Simulation summary

Q: What does r2SCAN+rVV10 give for the etch step (*Ge)(*Si)Ge(OH)2 + H2O(g) → (*Si)Ge(OH)3 + *GeH (H2O breaking the Ge-Ge back bond; once the site has reacted with 1 H2O) on H-terminated Si0.5Ge0.5(100)-(2×1) with one H per dimer atom (at the Ge whose 2.44 Å bond ruptures, initially bound to O at 1.79 and 1.80 Å, Si at 2.40 Å and Ge at 2.44 Å, lateral cell area 1.22 nm²) (remark: one random arrangement of the alloy)?
A: The length of the newly formed Ge–O bond in the product is 1.79 angstrom and the length of the newly formed Ge–H bond in the product is 1.54 angstrom.

Q: What does r2SCAN+rVV10 give for the reaction O-H* + GeH4 → O-GeH3* + H2 (first ligand exchange) on hydroxylated α-Al2O3(0001), with 15.3 bridging OH per nm² (1.37 nm² cell)?
A: The length of the newly formed Ge–O bond in the product is 1.76 angstrom.

Q: What does r2SCAN+rVV10 give for the etch step (*Ge)2GeBr2 + H2O(g) → (*Ge)GeBr2(OH) + *GeH (H2O breaking the Ge-Ge back bond; once the site has reacted with 1 Br2) on Ge(100)-(2×1):Br with one Br per dimer atom (A_cell = 1.28 nm²) (remark: includes the strain of a crowded layer; one ligand starts as a bridge to another atom; other bonds change too)?
A: The length of the newly formed Ge–O bond in the product is 1.79 angstrom and the length of the newly formed Ge–H bond in the product is 1.53 angstrom.